DFT results

r2SCAN with HSE06 band edges run on O-terminated diamond(110)–dinickel silicide interface (remark: this method failed its lab check) finished: ΦBn = 3.79 eV, ΦBp = 1.50 eV
r2SCAN+rVV10 run on P-4m2 AlInP2(112) [zincblende (110)] on P42/mnm SnO2(100) finished: work of separation W_sep = 1.26 J m⁻², shortest distance across the interface = 1.68 Å, dipole potential step across the interface = -0.55 eV
r2SCAN+rVV10 run on tetragonal zinc gallium telluride (100) on an orthorhombic barium indate (100) substrate finished: work of separation W_sep = 0.91 J m⁻², shortest distance across the interface = 1.81 Å, dipole potential step across the interface = -0.25 eV
HSE06 with r2SCAN's spin-orbit shift run on SiH/tungsten diselenide heterobilayer finished: calculated band gap of WSe₂ = 1.720 eV, calculated band gap of SiH = 2.907 eV
r2SCAN with hybrid band edges run on gallium nitride covered by aluminum niobate (remark: a learned potential made the glass) finished: hole injection barrier = 1.418 eV
r2SCAN+rVV10 run on tungsten(110) [Im3̄m] on a cubic ScPtSb(110) substrate finished: shortest distance across the interface = 2.68 Å, dipole potential step across the interface = 1.12 eV
r2SCAN+rVV10 with HSE06 band edges run on monolayer PtSe2 on Ir(100) (remark: this method failed a lab check: a barrier's change between two contacts, against spectra) finished: ΦBn = 1.123 eV, ΦBp = 0.618 eV
DFT-r2SCAN run on crystalline W₃Nb/alumina, with 7 O/nm² at the interface (remark: a learned potential made the glass; this method failed its lab check) finished: EWF = 4.653 eV
r2SCAN with HSE06 band edges run on O-terminated diamond(001)–tantalum hemicarbide interface (remark: this method failed its lab check) finished: ΦBn = 3.16 eV, ΦBp = 2.14 eV
r2SCAN+rVV10 run on cubic rubidium fluoride (100) on an orthorhombic barium titanate (100) substrate finished: work of separation W_sep = 1.75 J m⁻², shortest distance across the interface = 2.06 Å, dipole potential step across the interface = -2.69 eV
r2SCAN+rVV10 run on cubic strontium titanate (110) on an orthorhombic InGaN₂(100) [wurtzite (11-20)] substrate finished: work of separation W_sep = 1.58 J m⁻², shortest distance across the interface = 1.90 Å, dipole potential step across the interface = -1.16 eV
r2SCAN+rVV10 with HSE06 band edges run on orthorhombic zirconium disilicide (001) contact on rhombohedral tellurium trioxide (112̄0) (remark: this method failed a lab check: a barrier's change between two metals on one substrate) finished: ΦBn = -0.27 eV, ΦBp = 3.41 eV